Computed values

crystal & symmetry & case & theory & result & experimental value \\
\hline
L12 TiCo$_{3}$ & Pm$\bar{3}$m, cubic & (111) facet & r²SCAN & work function 4.93 eV & - \\
wurtzite ZnSe & P6$_{3}$mc, hexagonal & (21$\bar{3}$0) facet & r²SCAN & surface energy 0.38 J/m2 & ZnSe (F-43m): surface energy = 0.6 J/m² ((110) face, fracture energy, fracture experiments) \\